- Pm-3m LaZn(110) on top of P-4m2 InGaSb2(100) [zincblende (110)]: r2SCAN+rVV10 (remark: this method failed a lab check: work of separation) work of separation 1.66 J/m²
- I4/mmm indium(001) on top of Fd-3m HfMo2(100), lattice match 2: r2SCAN+rVV10 work of separation 3.33 J/m², shortest distance across 2.86 Å, contact potential 0.321 eV
- P6_3mc zinc oxide (11-20) on top of Pmc2_1 InGaN2(100) [wurtzite (11-20)], lattice match 3: r2SCAN+rVV10 work of separation 3.02 J/m², shortest distance across 1.98 Å, interface dipole 0.675 eV
- I4_1/amd terbium arsenate (110) on top of Pmc2_1 InGaN2(100) [wurtzite (11-20)]: r2SCAN+rVV10 work of separation 0.817 J/m², shortest distance across 1.90 Å, interface dipole 0.332 eV
- P63/mcm Zr5Ge3(10-10) on R-3c LaCuO3(01-12), fit 2: r2SCAN+rVV10 work of separation 8.02 J/m², shortest distance across 1.96 Å, contact potential -2.78 eV
- P6_3/mmc Ti2AlC(0001) on top of Fm-3m calcium fluoride (111): r2SCAN+rVV10 (remark: this method failed a lab check: work of separation) work of separation 0.994 J/m²
- P6/mmm Li3N(11-20) on Cmc21 K2S3(110), fit 2: r2SCAN+rVV10 work of separation 0.613 J/m², shortest distance across 2.53 Å, interface dipole 1.16 eV
- Fd-3m LaNi2(111) on top of P6_3/mmc ruthenium(10-10), lattice match 2: r2SCAN+rVV10 work of separation 3.77 J/m², shortest distance across 2.52 Å, contact potential -1.60 eV
- F-43m aluminum antimonide (110) on top of Fm-3m calcium oxide (100): r2SCAN+rVV10 work of separation 0.628 J/m², shortest distance across 1.83 Å, interface dipole 3.17 eV
- Pnma strontium metatantalate (101) on top of P-42_1m barium triselenide (100): r2SCAN+rVV10 work of separation 0.839 J/m², shortest distance across 2.61 Å, interface dipole -1.61 eV
- F-43m LiAlSi(110) on top of I-42d copper gallium sulfide (110): r2SCAN+rVV10 work of separation 1.08 J/m², shortest distance across 2.26 Å, interface dipole -0.969 eV
- P6_3/mmc titanium(0001) on top of Immm CsS(011): r2SCAN+rVV10 (remark: this method failed a lab check: work of separation) work of separation 1.95 J/m²
- Pnma cesium sulfide (001) on top of Fm-3m calcium selenide (100): r2SCAN+rVV10 work of separation 0.363 J/m², shortest distance across 2.79 Å, interface dipole -1.33 eV
- Fd-3m zinc thioaluminate (111) on top of Fm-3m hafnium oxide (111), lattice match 2: r2SCAN+rVV10 work of separation 1.55 J/m², shortest distance across 1.84 Å, interface dipole 0.0464 eV
- P6_3/mmc magnesium(0001) on top of P6_3/mmc CaIn2P2(0001): r2SCAN+rVV10 (remark: this method failed a lab check: work of separation) work of separation 1.45 J/m²
- platinum(111)/tin dioxide (110): r2SCAN+rVV10 (remark: this method failed a lab check: a work of adhesion's change between two substrates) work of separation 1.66 J/m², work of adhesion (at most twice the metal's surface energy) 1.66 J/m², contact angle 102 degrees